## the gas-phase dissociation Ir(allyl)(CO)⁻ → Ir(allyl)⁻ + CO
ωB97M-V//ωB97X-D3(BJ) results
remark: not checked against measurements
0 K dissociation energy: 2.95 eV